First-principles data

RhNbSe2Te2 in Pm, sheet, 1 layer | rev-vdW-DF2 | formation energy -0.45 eV per atom
Y2Sc2Ag7Hg in P1, triclinic | PET-OMat-S (machine-learned potential) | elastic Debye temperature 236.7 K
SC16 gallium(III) arsenide in Pa-3, cubic, W-for-Ga substitution, 1 in every 16 substituted | r2SCAN meta-GGA | substitution energy 3.05 eV
tetragonal AIS, As-for-In substitution, 1 in every 10 substituted | DD-RSH-CAM | calculated widest gap near the Fermi level 1.604 eV | calculated gap between filled and empty levels 1.604 eV; vs measured: undoped AgInS2 (chalcopyrite, I-42d): band gap 1.91 eV (300 K, direct, photoconductivity)
(100) HfZrSn surface in P4/nmm, tetragonal, 8.2 Å thick film | DFT (PBEsol) | density of states within about 0.2 eV of the Fermi level 1.200 states/eV per atom
ordered YOBr0.5I0.5 in P4mm, tetragonal, nanosheet, number of layers: 1 | r2SCAN+D3(BJ)-ATM | cleavage energy 0.22 J/m²
Hf2NiP in P21/m | DFT (PBEsol) | volume 15.8 Å³ per atom
CsAuSe3 in C2/c, (001) surface, 3.5 Å film | HISS+SOC | calculated smallest direct gap 3.243 eV
BaZn2Al5 in Immm, orthorhombic | HSE06 hybrid DFT (remark: doubtful: it includes the strain energy of another functional's geometry) | formation energy -0.16 eV per atom
Ta3Al2C in P4132 | SCAN+rVV10 | formation energy -0.48 eV per atom
NaScP2S6 in Fdd2, orthorhombic | DFT (PBEsol) | bulk modulus 15 GPa
CdNiC2O6 in R-3, rhombohedral | GAM | largest spin moment on one atom 1.573 μB
(100) Y2ZrP3 surface in I4/mmm, tetragonal, 7.7 Å thick film | HSE06 hybrid DFT | density of states within about 0.2 eV of the Fermi level 0.255 states/eV per atom
La3Rh7Au2 in C2/m, monoclinic, neutral Rh vacancy defect (7-fold site), 36 atoms per supercell, pure elements as reference | r2SCAN+D3(BJ) | formation energy 1.51 eV
β1-potassium hexafluorouranate(IV) | HISS | calculated gap between filled and empty levels 5.288 eV | largest spin moment on one atom 1.710 μB
MgZnGa6 in P4/mmm, neutral Mg vacancy, 32-atom cell, from the pure elements | r2SCAN meta-GGA | formation energy 0.40 eV
(10-10) LuPtSn surface in P-62m, hexagonal, 12.8 Å thick film | r2SCAN meta-GGA | work function 3.58 eV
(001) Sr4IrPd surface in C2/c, monoclinic, 12.8 Å thick film | MS-B86bl (remark: doubtful: it includes the strain energy of another functional's geometry) | surface energy 0.33 J/m²
HfSn2SiO8 in Immm, orthorhombic, neutral O vacancy defect (next to 1 Si and 2 Sn), 24 atoms per supercell, pure elements as reference | HSE06 hybrid DFT | formation energy 3.68 eV
tungsten digermanide in Fmmm, orthorhombic | DFT (PBEsol) | density of states within about 0.4 eV of the Fermi level 0.277 states/eV per atom
TaW2Mo in Pmmm, orthorhombic | optB88-vdW | density of states within about 0.4 eV of the Fermi level 0.468 states/eV per atom
(11-20) ordered Mg0.4Cd0.2Zn0.4Se surface in R3m, rhombohedral, 8.2 Å thick film | HSE06 hybrid DFT | ionization energy 6.45 eV
ordered AlP0.6As0.4 in Cm, monoclinic, Sb-for-P substitution (site 2 of 3), 1 in every 15 substituted | r2SCAN meta-GGA | lattice constant a 13.10 Å | lattice constant b 3.948 Å | lattice constant c 9.671 Å | mean distance from the doped site to its 4 nearest neighbours 2.597 Å | change in volume per atom 1.457 %
ScInTiZnN in Pmmm | PET-OMat-S (machine-learned potential) | energy of mixing from Sc2TiZnN and In2TiZnN in the P4/mmm structure -49.66 meV/atom
Ag4Zn in C2/m, monoclinic, Cu-for-Ag substitution, 1 in every 24 substituted | r2SCAN meta-GGA | density of states within about 0.4 eV of the Fermi level 0.263 states/eV per atom
ordered TaWS3.5Te0.5 in P3m1, trigonal, neutral S vacancy defect (site 5 of 7), 36-atom supercell | r2SCAN+D3(BJ)+SOC | density of states within about 0.4 eV of the Fermi level 0.288 states/eV per atom
(11-20) SrZn2 surface in P63/mmc, hexagonal, 8.7 Å thick film | r2SCAN+D3(BJ) | density of states within about 0.2 eV of the Fermi level 0.574 states/eV per atom
Ti2WAl in P4/mmm | r2SCAN meta-GGA | lattice constant a 3.250 Å | lattice constant c 6.099 Å | density 7.903 g/cm³ | mean distance to the nearest neighbour 2.736 Å | shortest distance between two atoms 2.714 Å
Ga3Al5N7As in Cm, monoclinic, neutral Ga vacancy defect (site 1 of 3), 32 atoms per supercell, pure elements as reference | revTPSS (remark: doubtful: it includes the strain energy of another functional's geometry) | formation energy 1.16 eV
LiPoO2Br in P21/m | DFT (PBEsol) | formation energy -1.34 eV per atom
Ge4Si5C3 in P3m1, neutral C vacancy (site 2 of 3), 36-atom cell | r2SCAN meta-GGA (remark: doubtful: the result may have an error that comes from the set-up or the analysis) | mean outward shift of the defect site's first shell of neighbours 0.339 Å
MgZr2Au3 in P4/mmm | r2SCAN meta-GGA | lattice constant a 3.146 Å | lattice constant c 11.43 Å | density 11.70 g/cm³ | mean distance to the nearest neighbour 2.905 Å | shortest distance between two atoms 2.834 Å